Calculated properties

- O(2×2)/Ru(0001) surface with hcp-site O at 1/4 ML coverage, surface Ru atom (bonded to 9 Ru, and to O of the adsorbate; 1.2 Å below the adsorbate-free surface's top heavy atom) beside intact adsorbed benzaldehyde, coverage 0.99 × 10¹⁴ cm⁻²: r2SCAN ΔSCF on r2SCAN+rVV10 geometries (remark: its lab check passed, but had no case like this; a bond of the surface opens) core-level Ru 3d5/2 binding energy (from the Fermi level, calibrated to one measured line) 279.91 eV, core-level Ru 3d5/2 binding-energy shift (relative to the substrate's own line) -0.08 eV, initial-state part of the Ru 3d5/2 shift (relative to the substrate's own line) -0.03 eV, final-state (screening) part of the Ru 3d5/2 shift (relative to the substrate's own line) -0.05 eV
- bare (110) face of RuAl, surface Ru atom (bonded to 6 Al and 4 Ru, and to Cl and Al of the adsorbate; 0.1 Å above the adsorbate-free surface's top heavy atom) beside intact adsorbed AlMe2Cl, coverage 1.00 × 10¹⁴ cm⁻²: PBEsol ΔSCF on r2SCAN+rVV10 geometries (remark: its lab check passed, but had no case like this; its calibration, in a metal, may not carry over; at best metastable, as a reacted form is lower) core-level Ru 3d5/2 binding energy (from the Fermi level, calibrated to one measured line) 278.80 eV